DFT results

We ran DFT-PBEsol on C2 Ga1 Mo2 Ti1 (P6_3/mmc) (on the lattice of TiMo2AlC2) and found that its bulk resistivity at room temperature is 43.8 micro-ohm cm. We ran DFT (r2SCAN) on La1 O9 Ru3 Sr2 (P-3m1) and found that its cell volume per atom is 12.3 A^3/atom.